- trigonal Ga4InBP6 (space group P3m1): DFT-r2SCAN a-axis length 3.809 angstrom, lattice constant c 18.82 angstrom, mass density 4.145 g/cm^3, mean nearest-neighbour (NN) spacing 2.281 angstrom
- tetragonal Cu4Cd (space group I4/m): r2SCAN+SOC mean density of states in a window of roughly ±0.2 eV centred on EF 0.276 states/eV per atom
- tetragonal In2SbBi (space group I-42d): DFT-PBEsol formation energy -0.01 eV per atom
- rhombohedral AlCdF6 (space group R-3m), keeping the CdTlF6 lattice: DFT-HSE06 mean density of states in a window of roughly ±0.2 eV centred on EF 1.424 states/eV per atom
- Ga3In2N4Sb (space group Cm): DFT-HSE06 formation energy 0.00 eV per atom
- trigonal PtSnZrS6 (space group P3m1): GLLB-SC reciprocal of the direction-averaged inverse hole effective mass 1.688 m_e
- In2Ga2STeSe2 (space group Pm): PET-MAD-S 1.6+D3(BJ) (machine-learned potential) Hill shear modulus 15.91 GPa, modulus of elasticity (Hill average) 39.85 GPa, highest Γ-point phonon frequency of the simulation cell 297.1 1/cm, mixing energy relative to In2Ga2SSe3 and In2Ga2STe3 in the Pm structure 6.826 meV per atom, isotropic Poisson ratio (VRH) 0.253
- tetragonal Ga2AuZr (space group P4/mmm), at a pressure of 1.5 GPa: DFT-HSE06 lowest Γ-point phonon frequency excluding acoustic modes (imaginary reported as negative) 66.82 1/cm